Simulation summary

hybrid DFT (HSE06) gives the Y–Nb complex (Y_Hf–Nb_Hf) in monoclinic HfO2 (charge -1, spin 1/2, about C1 symmetry, nucleus: O with 1 Hf at 2.01 Å, 1 Nb at 2.02 Å and 1 Y at 2.27 Å, 2.02 Å from the atom with the most spin) an isotropic ¹⁷O hyperfine coupling a of 3.24 MHz, an axial ¹⁷O hyperfine coupling b (A∥ = a + 2b) of -4.97 MHz, a quadrupole coupling eQVzz/h of ¹⁷O of -1.95 MHz, a field-gradient asymmetry η of 0.84, a net spin on the atom (in its Voronoi cell) of 0.040 electrons and a net p spin on the atom (in its PAW sphere) of 0.010 electrons.

hybrid DFT (HSE06) predicts that interstitial Ir in α-Al2O3 (space group R-3c) (charge 0, spin 1/2, about C1 symmetry, nucleus: O with 4 Al at 1.91 to 2.04 Å and 1 Ir at 2.36 Å, 2.36 Å from the atom with the most spin) (remark: this charge is never the stable one) has an isotropic ¹⁷O hyperfine coupling a of -69.4 MHz, an axial ¹⁷O hyperfine coupling b (A∥ = a + 2b) of -9.86 MHz, a quadrupole coupling eQVzz/h of ¹⁷O of 2.12 MHz, a field-gradient asymmetry η of 0.67, a net spin on the atom (in its Voronoi cell) of 0.069 electrons and a net s spin on the atom (in its PAW sphere) of 0.008 electrons.